Computed values

| crystal | symmetry | case | method | formation energy [eV atom⁻¹] |
|---|---|---|---|---|
| Ba$_{16}$TiOsW$_{6}$O$_{40}$ | Cm | - | hybrid DFT (HSE06) | -2.6 |
| SbTe$_{5}$ | C2 | - | r2SCAN+D4 | 0.0 |
| NiO(OH)$_{2}$ | P2$_{1}$2$_{1}$2$_{1}$ | - | r2SCAN+U | -0.8 |
| La$_{2}$Gd$_{2}$Si$_{2}$O$_{7}$S$_{3}$ | I4$_{1}$/amd | - | DFT (r2SCAN) | -3.2 |
| Pb$_{2}$Lu$_{2}$Bi$_{4}$O$_{11}$ | Cm | - | r2SCAN+U | -2.0 |
| Zr$_{10}$NiSnSb$_{4}$ | I422 | - | DFT (r2SCAN) | -0.7 |
| Tl$_{2}$Ag$_{2}$TiTe$_{4}$ | P4$_{2}$/mcm | - | DFT (r2SCAN) | -0.5 |
| TiAl$_{4}$C$_{4}$ | P-3m1 | - | DFT (r2SCAN) | -0.3 |
| GaBAs$_{2}$ | Pna2$_{1}$ | - | DFT (r2SCAN) | -0.2 |
| Cs2AsTe3 | P21/c | - | r2SCAN+rVV10 | -0.8 |
| K$_{2}$Pb$_{2}$O$_{3}$ | I2$_{1}$3 | - | r2SCAN+rVV10 | -1.4 |
| CrRe$_{2}$N$_{2}$ | P6$_{3}$/mmc | no spin | DFT (r2SCAN) | -0.2 |
| Hf$_{10}$Ge$_{7}$ | P-31m | - | DFT (r2SCAN) | -0.7 |
| ordered RuSe$_{1.5}$S$_{0.5}$ | P2$_{1}$ | - | hybrid DFT (HSE06) | -0.7 |
| La$_{2}$CuGaO$_{6}$ | R-3 | - | DFT (r2SCAN) | -2.6 |
| Ge$_{5}$V$_{6}$O$_{25}$ | R-3 | - | DFT (r2SCAN) | -2.2 |